DFT results

According to a learned potential, Cd2In3Sn3O12 [No. 146] (pair: In Sn) has a ML-potential energy change for the most favourable interchange of two atoms (ML-relaxed cells, not DFT-relaxed) of -0.30 eV and a lowest alternative site-ordering energy with the crystal as zero, by MLIP on cells optimised with the MLIP and not DFT (smallest cells, or any cell when clearly below zero) of -5 meV atom⁻¹.